Computed values

Compound & Space group & System & Method & Remark & Result \\
\hline
cubic PbSe & Fm-3m & cleavage fracture on (100) planes, both surfaces Pb–Se terminated, initial interplanar distance 3.09 Å at the cleavage plane & r²SCAN & on a k-mesh that may miss the band edges & calculated Eg in the large-separation limit of rigid cleavage 1.00 eV \\
BeSe & F-43m & cleavage on the (100) plane, cut between atomic planes 1.29 Å apart, with Se outermost on one side and Be on the other & r²SCAN & on a k-mesh that may miss the band edges & calculated band-gap energy at an unrelaxed cleavage opening of 1.05 Å 0.00 eV; calculated band-gap energy at an unrelaxed cleavage opening of 1.4 Å 0.00 eV; calculated band-gap energy at an unrelaxed cleavage opening of 1.9 Å 0.00 eV; calculated band-gap energy at an unrelaxed cleavage opening of 2.6 Å 0.00 eV; calculated band-gap energy at an unrelaxed cleavage opening of 3.6 Å 0.00 eV \\
hexagonal ZnO & P63mc & B4 phase, fixed isotropic pressure 8 GPa, shear plane (0001), shear direction [1-100], all other stresses relaxed, hydrostatic state as the reference for stress and strain & r²SCAN & on a coarse k-mesh that may miss the band edges & Eg at the highest stress reached with r2SCAN 1.22 eV \\
SiC & F-43m & in biaxial tension in (100), equal strains in the plane, free along its normal & r²SCAN & on a k-mesh that may miss the band edges & calculated Eg at 10% in-plane biaxial strain 0.40 eV; calculated Eg at 12% in-plane biaxial strain 0.24 eV; calculated Eg at 14% in-plane biaxial strain 0.11 eV; calculated Eg at 16% in-plane biaxial strain 0.00 eV; calculated Eg at 18% in-plane biaxial strain 0.00 eV; calculated Eg at 20% in-plane biaxial strain 0.00 eV \\
AlSb & F-43m & in shear on (111) along [-1-12], other stresses relaxed & r²SCAN & on a k-mesh that may miss the band edges & calculated bandgap under a shear strain of 17.5% 0.14 eV; calculated bandgap under a shear strain of 21% 0.00 eV; calculated bandgap under a shear strain of 24.5% 0.00 eV; calculated bandgap under a shear strain of 28% 0.00 eV; calculated bandgap under a shear strain of 31.5% 0.00 eV \\
ZnTe & F-43m & cleavage on the (100) plane, cut between atomic planes 1.53 Å apart, with Zn outermost on one side and Te on the other & r²SCAN & on a k-mesh that may miss the band edges & calculated band-gap energy at an unrelaxed cleavage opening of 0.15 Å 1.69 eV; calculated band-gap energy at an unrelaxed cleavage opening of 0.3 Å 1.55 eV; calculated band-gap energy at an unrelaxed cleavage opening of 0.45 Å 1.36 eV; calculated band-gap energy at an unrelaxed cleavage opening of 0.6 Å 1.12 eV; calculated band-gap energy at an unrelaxed cleavage opening of 0.8 Å 0.75 eV; calculated band-gap energy at an unrelaxed cleavage opening of 0.97 Å 0.38 eV \\
Ge & Fd-3m & ordered alloy with silicon at a site fraction x = 1/16 on the germanium sublattice, F-43m Ge15Si cell, zero net charge, (111)[11-2] shear deformation with all other strains free to relax & r²SCAN & on a coarse k-mesh that may miss the band edges & Eg at the highest stress reached in r2SCAN (highest filled to lowest empty state, 0 if the impurity supplies carriers) 0.00 eV \\